Calculated properties

TASK run on V_O+NH near the interface of amorphous HfO2 on amorphous In2O3, at a depth of 0.6 Å in amorphous In2O3 from interface 1 (remark: one site in one model; the glass itself may hold the carrier; the passivant doesn't stay bonded at the defect; includes a wider rearrangement of the stack; the same calculation in HSE06 missed its lab check) finished: Fermi level above the amorphous In2O3 VBM at which charge states +4 and +2 have equal formation energy = 0.39 eV